| Formula | Symmetry | System | Theory | Result |
|---|---|---|---|---|
| ordered Si$_{3.5}$Ge$_{0.5}$C$_3$ | R3m | - | rev-vdW-DF2 | volume 12.0 Å³ per atom |
| ordered Hf$_{0.5}$Zr$_{0.25}$Ti$_{0.25}$O$_2$ | I$\bar{4}$2m | - | GGA-PBEsol | static permittivity 51.7 |
| MnVN2 | R-3m | - | GGA-PBE | density of states within about 0.2 eV of the Fermi level 0.703 states/eV per atom; mean Fermi velocity 3.527 10⁵ m/s; spin polarisation near the Fermi level 9.74 %; largest spin moment on one atom 2.637 μB |
| Fe2PtPdNi4 | Pmmm | on the lattice of Fe2CoPdNi4 | GGA-PBEsol | mean distance to the nearest neighbour 2.436 Å; mean distance from the Pt site to its 12 nearest neighbours 2.570 Å |
| Nb$_2$Mo$_4$IrPt | Pm | uniaxial ε_[010] = +1.6%, ε$_⊥$ = 0 | DFT-LDA | density of states within about 0.2 eV of the Fermi level 1.151 states/eV per atom; energy relative to the unstrained cell 6.238 meV/atom; uniaxial stress, positive in tension 7.887 GPa |
| RhAuPb$_4$ | I422 | ε_[110] = +0.8%, uniaxial | GGA-PBE | volume 25.1 Å³ per atom |
| ordered PbS$_{0.5}$Se$_{0.5}$ | C2/m | - | GGA-PBEsol | elastic Debye temperature 217.1 K |
| FeCoNi2 | Pmm2 | - | PET-OMat-S (machine-learned potential) | volume 11.0 Å³ per atom |